DFT results

Within r²SCAN+rVV10, Ra$_{3}$InS$_{4}$Cl (space group I4/mcm) is found to have an energy above the convex hull of 0.0 meV/atom, an atomisation energy per atom of 4.44 eV atom⁻¹, a D$_{calc}$ of 5.93 g/cm³ and a formation energy with SOC of -2.074 eV atom⁻¹.
MgCrB$_{4}$ (space group P6/mmm) was studied in r²SCAN, where its imaginary part of the dielectric constant due to interband transitions at 3 eV equals 12 and its imaginary part of the dielectric constant due to interband transitions at 5 eV equals 7.1.
CsGa3S5 (space group P21/c) was studied in r²SCAN+rVV10, where its stiffness matrix element C$_{44}$ equals 17.7 GPa, its stiffness matrix element C$_{55}$ equals 12.0 GPa, its stiffness matrix element C$_{66}$ equals 13.6 GPa, its stiffness matrix element C$_{15}$ equals 0.0 GPa, its stiffness matrix element C$_{25}$ equals -1.3 GPa and its stiffness matrix element C$_{35}$ equals -0.8 GPa.
Within r²SCAN, La2Cu3Zn2 (space group C2/m) is found to have a La 5d partial density of states at the Fermi level per eV per La atom of 1.31, a La 4f partial density of states at the Fermi level per eV per La atom of 0.15, a Cu 3d partial density of states at the Fermi level per eV per Cu atom of 0.11 and a Zn 3d partial density of states at the Fermi level per eV per Zn atom of 0.011.
GdNiIn$_{2}$ (space group Cmcm) was studied in r²SCAN, where its Gd magnetic moment equals 7.14 Bohr magnetons and its Ni magnetic moment equals -0.11 Bohr magnetons.
CaLaCrTiO$_{6}$ (space group Pc) was studied in r²SCAN+U, where its Pugh's ratio B/G equals 1.85, its compressional wave velocity equals 7.79 km/s, its transverse speed of sound equals 4.37 km/s, its Debye velocity equals 4.86 km/s, its Debye temperature T$_{D}$ equals 641 K and its minimum lattice thermal conductivity κ$_{min}$ equals 1.8 W m⁻¹ K⁻¹.
Within r²SCAN, ScMgPt$_{2}$ (space group P4/mmm) is found to have an optical absorption per unit volume of a small spherical particle in water between 400 and 700 nm of 21 μm²/μm³ and an optical absorption per unit volume of a small spherical particle in water between 700 and 1350 nm of 5.5 μm²/μm³.
Within r²SCAN, Zr$_{6}$AgAs$_{2}$ (space group P$\bar{6}$2m) is found to have a number of electrons in occupied 4p states per As atom of 3.8 and an E$_{F}$-referenced center of mass of the occupied As 4p partial DOS of -3.80 eV.
Sr$_{2}$AlRuO$_{6}$ (space group R$\bar{3}$m) was studied in r²SCAN shifted to the HSE06 gap, where its refractive index at 589 nm (E ⊥ c) equals 2.37 and its index of refraction for c-polarized light (589 nm) equals 2.58.
Li2PbMgCl6 (space group R3) was studied in r²SCAN shifted to the HSE06 gap with spin–orbit coupling, where its direct-transition absorption onset at α = 1 × 10⁴ cm⁻¹ equals 4.50 eV, its computed onset–gap separation (E$_{onset}$ − E$_{gap}$) equals 0.00 eV, its direct-transition absorption onset at α = 10 × 10⁴ cm⁻¹ equals 4.50 eV, its α$_{direct}$ at λ = 589 nm equals 0.00 per μm and its ideal solar conversion efficiency of a 0.5 micron thick PV cell without phonon-assisted absorption equals 0.0 %.
Within r²SCAN, LaCu3Al2 (space group Cmcm) is found to have an optical absorption per unit volume of a small spherical particle in water between 400 and 700 nm of 16 μm²/μm³ and an optical absorption per unit volume of a small spherical particle in water between 700 and 1350 nm of 5.6 μm²/μm³.
MgTiB4 (space group P6/mmm) was studied in r²SCAN, where its L* equals 70, its CIELAB red-green coordinate a* equals -3, its CIE b* equals 3 and its C* value in CIELAB color space equals 5.
Sc$_{4}$GeTe$_{2}$Se (space group P2/m) was studied in r²SCAN, where its unscreened Drude plasma frequency ħω_p equals 3.31 eV, its smallest principal Drude plasma energy ħω_p equals 2.49 eV, its lowest bulk plasmon energy equals 17.05 eV, its solar absorptance at zero transmittance equals 60 %, its daylight transmittance of a 10 nm film equals 42 % and its width of the hyperbolic region equals 0.22 eV.
FeNi$_{3}$ (space group R$\bar{3}$m) was studied in r²SCAN, where its imaginary part of the dielectric constant due to interband transitions at 0.5 eV equals 67, its imaginary part of the dielectric constant due to interband transitions at 0.75 eV equals 39, its imaginary part of the dielectric constant due to interband transitions at 1 eV equals 25, its imaginary part of the dielectric constant due to interband transitions at 1.25 eV equals 24, its imaginary part of the dielectric constant due to interband transitions at 1.5 eV equals 25 and its imaginary part of the dielectric constant due to interband transitions at 2 eV equals 22.
Y$_{3}$Ag$_{2}$Ge$_{4}$ (space group C2/m) was studied in r²SCAN, where its optical absorption per unit volume of a small spherical particle in water between 400 and 700 nm equals 14 μm²/μm³ and its optical absorption per unit volume of a small spherical particle in water between 700 and 1350 nm equals 5.4 μm²/μm³.
Within r²SCAN+rVV10, KCeHg$_{2}$Br$_{8}$ (space group P$\bar{1}$) is found to have an effective valence band density of states (300 K) of 2.1e+21 cm⁻³, a separation of the two highest valence bands in the VBM spin channel of 1.72 eV and an energy distance to the opposite-spin VBM of 1.73 eV.